Ag5Pb2O6 in P-31m / LDA / near-Fermi-level density of states (DOS, window half-width ≈ 0.4 eV): 0.113 states/eV per atom
RuTe2 in Pa-3, neutral oxygen interstitial, 24-atom host supercell / r²SCAN / max. displacement of host atoms: 0.580 Å